First-principles data

At the r2SCAN+rVV10 level, BaAgInTe3 (P21/m) shows a number of electrons in occupied 5p states per In atom of 1.8, a number of electrons in occupied 5s states per Te atom of 1.8, a Te 5s-band center vs. VBM (occupied states) of -10.79 eV, a number of electrons in occupied 5p states per Te atom of 4.8 and a Te 5p-band center vs. VBM (occupied states) of -2.17 eV.
At the r2SCAN+U+rVV10 level, VMnI$_6$ (C2/m) shows a number of electrons in occupied 3d states per Mn atom of 5.3, a band center ε_3d − E$_F$ of occupied Mn states of -4.03 eV, a number of electrons in occupied 3d states per V atom of 3.6, a band center ε_3d − E$_F$ of occupied V states of -1.77 eV, a number of electrons in occupied 5p states per I atom of 5.3 and a band center ε_5p − E$_F$ of occupied I states of -1.90 eV.
According to r2SCAN meta-GGA, RuTaAs (F$\bar{4}$3m) has a number of electrons in occupied 4p states per As atom of 3.6 and an As 4p-band center vs. VBM (occupied states) of -4.06 eV.
At the r2SCAN+rVV10 level, InTlNa$_2$I$_6$ (R3) shows a number of electrons in occupied 6s states per Tl atom of 2.0, a Tl 6s-band center vs. VBM (occupied states) of -3.81 eV, a number of electrons in occupied 6p states per Tl atom of 1.0, a number of electrons in occupied 5s states per In atom of 1.0, an In 5s-band center vs. VBM (occupied states) of -5.59 eV and a number of electrons in occupied 5p states per In atom of 1.7.
According to r2SCAN meta-GGA, CoFeP$_2$ (Pmc2$_1$) has a number of electrons in occupied 3d states per Fe atom of 7.1, a band center ε_3d − E$_F$ of occupied Fe states of -2.47 eV, a number of electrons in occupied 3d states per Co atom of 8.0, a band center ε_3d − E$_F$ of occupied Co states of -2.69 eV, a number of electrons in occupied 3p states per P atom of 3.5 and a band center ε_3p − E$_F$ of occupied P states of -5.44 eV.
According to r2SCAN meta-GGA, Ni2Al5 (C2/c) has a number of electrons in occupied 3d states per Ni atom of 8.9, a band center ε_3d − E$_F$ of occupied Ni states of -2.89 eV, a number of electrons in occupied 3p states per Al atom of 2.2 and a band center ε_3p − E$_F$ of occupied Al states of -4.37 eV.
At the r2SCAN meta-GGA level, GaAuPd$_2$ (Fmmm) shows a number of electrons in occupied 4d states per Pd atom of 9.3, a band center ε_4d − E$_F$ of occupied Pd states of -2.91 eV, a number of electrons in occupied 5d states per Au atom of 9.6, a band center ε_5d − E$_F$ of occupied Au states of -4.81 eV, a number of electrons in occupied 4s states per Ga atom of 1.3 and a band center ε_4s − E$_F$ of occupied Ga states of -6.66 eV.
According to r2SCAN meta-GGA, In$_3$HfSc$_{12}$ (P4/mmm) has a number of electrons in occupied 3d states per Sc atom of 1.8, a band center ε_3d − E$_F$ of occupied Sc states of -1.00 eV, a number of electrons in occupied 5d states per Hf atom of 3.2, a band center ε_5d − E$_F$ of occupied Hf states of -0.89 eV, a number of electrons in occupied 5s states per In atom of 1.3 and a band center ε_5s − E$_F$ of occupied In states of -5.85 eV.
At the r2SCAN meta-GGA level, CoInCr4Se8 (F-43m) shows a number of electrons in occupied 3d states per Co atom of 7.5, a band center ε_3d − E$_F$ of occupied Co states of -3.00 eV, a number of electrons in occupied 5s states per In atom of 1.0, a band center ε_5s − E$_F$ of occupied In states of -7.43 eV, a number of electrons in occupied 5p states per In atom of 1.6 and a number of electrons in occupied 3d states per Cr atom of 4.7.
At the r2SCAN meta-GGA level, NiBaSbH$_2$ (P6$_3$/mmc) shows a number of electrons in occupied 5p states per Sb atom of 4.1, a band center ε_5p − E$_F$ of occupied Sb states of -2.20 eV, a number of electrons in occupied 1s states per H atom of 1.3 and a band center ε_1s − E$_F$ of occupied H states of -4.43 eV.
According to r2SCAN meta-GGA, MgZr3Ru2 (P4/mmm) has a number of electrons in occupied 4d states per Zr atom of 3.1, a band center ε_4d − E$_F$ of occupied Zr states of -2.30 eV, a number of electrons in occupied 4d states per Ru atom of 7.4 and a band center ε_4d − E$_F$ of occupied Ru states of -2.75 eV.
At the r2SCAN meta-GGA level, MnCoSn (Pmmn) shows a number of electrons in occupied 5p states per Sn atom of 3.1 and a band center ε_5p − E$_F$ of occupied Sn states of -3.76 eV.
According to r2SCAN meta-GGA, Ho3Ru4Si12 (Cmce) has a number of electrons in occupied 5d states per Ho atom of 2.2, a band center ε_5d − E$_F$ of occupied Ho states of -3.78 eV, a number of electrons in occupied 4d states per Ru atom of 7.6, a band center ε_4d − E$_F$ of occupied Ru states of -3.33 eV, a number of electrons in occupied 3p states per Si atom of 2.7 and a band center ε_3p − E$_F$ of occupied Si states of -4.64 eV.
According to r2SCAN+rVV10, ReKRbBr$_6$ (P$\bar{3}$1c) has a number of electrons in occupied 4p states per Br atom of 5.4 and a Br 4p-band center vs. VBM (occupied states) of -2.06 eV.
According to r2SCAN meta-GGA, FrBiSe$_2$O$_8$ (R$\bar{3}$) has a number of electrons in occupied 2p states per O atom of 4.9 and an O 2p-band center vs. VBM (occupied states) of -2.39 eV.
At the r2SCAN meta-GGA level, Au$_4$CuCa (C2/m) shows a number of electrons in occupied 3d states per Cu atom of 9.8, a band center ε_3d − E$_F$ of occupied Cu states of -2.55 eV, a number of electrons in occupied 5d states per Au atom of 9.8 and a band center ε_5d − E$_F$ of occupied Au states of -4.32 eV.